Simulation summary

HfO₂(1̄11) (monoclinic, clean surface), surface Hf atom (bonded to 6 O, and to N of the adsorbate; 1.1 Å below the adsorbate-free surface's top heavy atom; one of 2 alike) beside the adsorbed product of the step Hf(NMe2)3* → Hf(NMe2)2* + NMe2* (earlier: Hf(NMe2)4 dissociates at its bond to NMe2), coverage = 0.76/nm2 by r2SCAN ΔSCF on r2SCAN+rVV10 geometries (remark: its lab check passed, but had no case like this; the product may have lower forms; less sure for a transition metal in a compound) → Hf 4f7/2 binding energy shift relative to the substrate peak -0.29 eV, initial-state contribution to the Hf 4f7/2 core-level shift relative to the substrate peak -0.28 eV, final-state (screening) contribution to the Hf 4f7/2 binding energy shift from the substrate line -0.01 eV